MnTh$_6$Cl$_{15}$ (Im$\bar{3}$m) by r2SCAN+rVV10 => total magnetic moment per atom 0.00 Bohr magnetons per atom